AlPd2 [Pnma] by SevenNet-0 (machine-learned potential) -> formation energy -0.8 eV atom⁻¹
PdPtFe2 [Pmmm], (110) facet, d_slab = 6.5 Å by PBE -> work function φ 4.8 eV
CoVSi [F-43m], (110) facet, d_slab = 11.5 Å by PBE -> surface formation energy 2.7 J/m^2
CaSrC2O6 [Pmc2_1], neutral point defect Vac_Ca, calculated in a cell of 40 atoms by RPBE -> calculated widest gap in the density of states around E_F 5.300 eV, calculated energy separation between the highest filled and lowest empty states 0.000 eV
GaAlN2, (11-20) film, about 8 Å thick by PBE -> IP 5.7 eV
Zn4TeSe2S [P-42m] by PET-OMAD-S (machine-learned potential) -> formation energy -0.6 eV atom⁻¹
trigonal Te [P3121], (0001) surface, 6.0 Å film by PBEsol+D3 -> IP 5.5 eV [measured: Te (P3121): ionisation energy 4.9 eV (photoemission threshold)]
tetragonal GeO2 by LDA -> lattice parameter a 4.384 Å, lattice constant c 2.872 Å, density 6.296 g/cc, average nearest-neighbor distance 1.874 Å, minimum interatomic distance 1.874 Å [measured: a = 4.395, c = 2.859 Å (rutile), density 6.239 g/cm³ (α, tetragonal, 293 K)]
gamma-FeNaO2, point defect Ni_Fe, substituted fraction x = 1/8 by PBEsol -> substitutional energy 1.9 eV
MoSe2, ultrathin sheet by PBEsol -> IP 5.4 eV
CoZrH3 [Cmcm], (010) facet, d_slab = 20.6 Å by PBEsol -> surface formation energy 2.5 J/m^2
SnGeSiN4, (100) surface slab, film thickness ~14 Å, plane indexed on the ordered lattice, Pb replacing the outermost Sn atoms by r²SCAN (remark: doubtful: the gap is so narrow that the bands may be crossed or inverted) -> calculated min. direct gap 0.067 eV